At the PET-MAD-S 1.6 (machine-learned potential) level, a neutral In antisite on the Al site (InAl) (site 1 of 3) in InAl3N3P (Cm) (24-atom supercell, referenced to the pure elements) shows an energy of formation of 2.02 eV.